DFT results

C14H18Br2N2S2 (P-1) by r²SCAN+rVV10 → energy separation between the two highest valence bands 0.99 eV